Calculated properties

CdO6TeTi (P312, no. 149), neutral O vacancy, 27-atom cell, chemical potentials of the pure elements
functional: SevenNet-l3i5 (machine-learned potential)
formation enthalpy: 2.0 eV